DFT results

We ran r2SCAN+rVV10 on MgBr2(0001) covered by Pd2Si(0001) and found that its minimum atom–atom distance between film and substrate is 2.95 angstrom and its interfacial dipole is 1.06 eV.
We ran r2SCAN+rVV10 on ZnTe(110) covered by NbAs(101) and found that its minimum atom–atom distance between film and substrate is 2.48 angstrom and its interfacial dipole is 0.49 eV.
When tetragonal ZrO2(001) covered by Hf3Ge2(100) is calculated with r2SCAN+rVV10, the minimum atom–atom distance between film and substrate is 1.99 angstrom and the interfacial dipole is -0.12 eV.
When La2O2Se(0001) covered by Pt6Si5(001) is calculated with r2SCAN+rVV10, the minimum atom–atom distance between film and substrate is 1.71 angstrom and the interfacial dipole is 2.85 eV.
We ran r2SCAN+rVV10 on Ba3TiS5(001) covered by MoP(10-11) and found that its minimum atom–atom distance between film and substrate is 2.42 angstrom and its interfacial dipole is 1.17 eV.
We ran r2SCAN+rVV10 on MoSe2(0001) covered by Pd5B2(100) and found that its minimum atom–atom distance between film and substrate is 2.50 angstrom and its interfacial dipole is 0.21 eV.
We ran r2SCAN+rVV10 on Ca4Sb2O(001) covered by ScGe2(010) and found that its minimum atom–atom distance between film and substrate is 2.82 angstrom and its interfacial dipole is 1.83 eV.
We ran r2SCAN+rVV10 on BaZrO3(100) covered by ErSb(100) and found that its minimum atom–atom distance between film and substrate is 2.35 angstrom and its interfacial dipole is 3.72 eV.
When ferroelectric orthorhombic HfO2(100) covered by HfSi(210) is calculated with r2SCAN+rVV10, the minimum atom–atom distance between film and substrate is 2.07 angstrom and the interfacial dipole is -0.42 eV.
We ran r2SCAN+rVV10 on R-3c Zr3O(0001) on P3121 Se(10-10) and found that its minimum atom–atom distance between film and substrate is 2.59 angstrom and its interfacial dipole is -0.55 eV.
We ran r2SCAN+rVV10 on I4/mmm TaNi2(001) on R3m BaTiO3(11-20) and found that its minimum atom–atom distance between film and substrate is 1.78 angstrom and its interfacial dipole is 1.55 eV.
We ran r2SCAN+rVV10 on Sb2Te3(0001) covered by IrO2(110) and found that its minimum atom–atom distance between film and substrate is 2.04 angstrom and its interfacial dipole is 1.35 eV.
When ZnPtF6(01-12) covered by MnPt(101) is calculated with r2SCAN+rVV10, the minimum atom–atom distance between film and substrate is 1.82 angstrom and the interfacial dipole is -3.14 eV.
We ran r2SCAN+rVV10 on Pnnm PtGe2(101) on I-42d ZnSnSb2(100) and found that its minimum atom–atom distance between film and substrate is 2.51 angstrom and its interfacial dipole is 0.14 eV.
When tetragonal GeO2(110) covered by Zr(0001) is calculated with r2SCAN+rVV10, the minimum atom–atom distance between film and substrate is 2.20 angstrom and the interfacial dipole is -1.12 eV.
We ran r2SCAN+rVV10 on Ag2ZnSnS4(001) covered by ZrS(001) and found that its minimum atom–atom distance between film and substrate is 2.63 angstrom and its interfacial dipole is -0.79 eV.
When GdScO3(110) covered by AuSn(0001) is calculated with r2SCAN+rVV10, the minimum atom–atom distance between film and substrate is 2.15 angstrom and the interfacial dipole is 1.79 eV.
We ran r2SCAN+rVV10 on cubic PbTiO3(110) covered by V2MoO8(010) and found that its minimum atom–atom distance between film and substrate is 1.77 angstrom.
When cubic CdSe(110) covered by Cu6Sn5(001) is calculated with r2SCAN+rVV10, the minimum atom–atom distance between film and substrate is 2.33 angstrom and the interfacial dipole is -0.47 eV.
We ran r2SCAN+rVV10 on YNiSb(110) covered by CoSi2(110) and found that its minimum atom–atom distance between film and substrate is 2.18 angstrom and its interfacial dipole is 1.58 eV.
We ran r2SCAN+rVV10 on Li2CeP2(10-11) covered by tetragonal YSi2(101) and found that its minimum atom–atom distance between film and substrate is 2.26 angstrom and its interfacial dipole is 0.00 eV.
When KHgF3(110) covered by Ti2AlC(0001) is calculated with r2SCAN+rVV10, the minimum atom–atom distance between film and substrate is 2.08 angstrom and the interfacial dipole is 0.04 eV.
When PbTi3O7(001) covered by hexagonal C(0001) is calculated with r2SCAN+rVV10, the minimum atom–atom distance between film and substrate is 3.06 angstrom and the interfacial dipole is -0.20 eV.
When CuInO2(11-20) covered by tetragonal YSi2(001) is calculated with r2SCAN+rVV10, the minimum atom–atom distance between film and substrate is 1.67 angstrom and the interfacial dipole is 0.93 eV.